Q: What does r2SCAN+rVV10 give for Cc Cu2GeSe3 (010) covered by Fm-3m Ag (110)?
A: The minimum distance across the interface d_min is 2.59 Å and the dipole potential step across the interface is -0.676 eV.

Task: estimate the r2SCAN+rVV10 result for P3221 SiO2 (01-11) covered by P42/mnm FeF2 (110).
Answer: minimum distance across the interface d_min 1.61 Å

Q: What does r2SCAN+rVV10 give for I41/amd Mg2NF (001) covered by P42/mnm RuO2 (100)?
A: The minimum distance across the interface d_min is 2.00 Å and the dipole potential step across the interface is 1.65 eV.

Task: estimate the r2SCAN+rVV10 result for P21/c Ag2SiS3 (001) covered by Fm-3m LaBi (100).
Answer: minimum distance across the interface d_min 2.79 Å and dipole potential step across the interface -0.597 eV

Task: estimate the r2SCAN+rVV10 result for F-43m GaAs (110) covered by Fm-3m Fe3Si (110).
Answer: minimum distance across the interface d_min 2.37 Å and dipole potential step across the interface 0.684 eV

Task: estimate the r2SCAN+rVV10 result for Fddd TiSi2(010) on F-43m InAs(110).
Answer: minimum distance across the interface d_min 2.47 Å and dipole potential step across the interface 0.146 eV

Task: estimate the r2SCAN+rVV10 result for Ibam SiS2 (010) covered by Pm-3m TmTl (100).
Answer: minimum distance across the interface d_min 2.59 Å and dipole potential step across the interface -1.19 eV

Task: estimate the r2SCAN+rVV10 result for Pnma BiF3 (010) covered by Pnma IrSi (101).
Answer: minimum distance across the interface d_min 1.65 Å and dipole potential step across the interface -0.0249 eV